- AlH(CH3) on Al/Ni-terminated NiAl(110) with 22.4 preadsorbed Ni atoms per nm², slab cell with a surface area of 0.94 nm²: rev-vdW-DF2 (remark: an adsorbed state may be short-lived) shortest bond from adsorbate Al to surface Ni 2.45 Å, shortest bond from adsorbate H to surface Ni 1.53 Å, Al-C bond length within the adsorbate 1.95 Å, C-H bond length within the adsorbate 1.10 Å, Al-H bond length within the adsorbate 1.88 Å